* Ca3CrN3 [#176], 5 GPa: PBE lattice constant a 7.137 Å, lattice constant c 4.924 Å, density 3.276 g/cm³, mean distance to the nearest neighbour 2.047 Å, mean distance from the Ca site to its 5 nearest neighbours 2.518 Å